formula  space group  case  method  surface energy per unit area [J m⁻²]
tetragonal Sc16CrAl47  No. 139  (301) surface plane  DFT (r2SCAN)  1.55
IrZn4  I4/m  (231) surface  DFT-PBEsol  1.32